First-principles data

Cd2Zn3Te2Se3 [Cm] by Stillinger-Weber (force field) -> average volume per atom 26.8 Å³/atom
Ba3FeTaNbO9 [P3m1] by SevenNet-l3i5 (machine-learned potential) -> average volume per atom 14.4 Å³/atom